According to r2SCAN+U, the (11-26) surface of NiSnO3 (R3c) (remark: may be polar) has a surface energy of 1.89 J/m2.
According to r2SCAN+rVV10, the (310) surface of sulvanite-type Cu3TaSe4 (P-43m) (remark: may be polar) has a surface energy of 0.78 J/m2.
At the r2SCAN+rVV10 level, a (123̄2) slab of Ga8 Ge15 Sr4 (R3, #146) (remark: perhaps lowered by a distortion) shows a surface energy of 0.97 J/m2.
At the r2SCAN+rVV10 level, the (011) surface of Tl2SrTiSe4 (P21212) shows a surface energy of 0.32 J/m2.